r2SCAN+rVV10 run on YTeO3(NO3) (Cmce) finished: electron effective mass = 11.00 mₑ
r2SCAN+rVV10 run on Tl₂NdSmS₄ (P2/m, No. 10) finished: electron effective mass = 0.95 mₑ
r2SCAN+rVV10 run on C₂₆H₂₄Cl₆N₂O₂Pt (P1̄, No. 2) finished: electron effective mass = 3.70 mₑ
DFT (r2SCAN) run on NaSrBO₃ (P2₁/c, No. 14) finished: electron effective mass = 0.57 mₑ